Computed values

compound; space group; case; functional; result
In2AuSb2 (001) surface; P2/c; slab thickness = 5.7 Å; PBE+D3(BJ); mean density of states in a window of roughly ±0.2 eV centred on E_F 0.444 states/eV per atom
europium monoxide; -; slab model of the (110) surface, thickness of about 9 Å, with substitution of the outermost Eu by Gd; GGA-PBEsol; net magnetic moment μ 3.5 Bohr magnetons per atom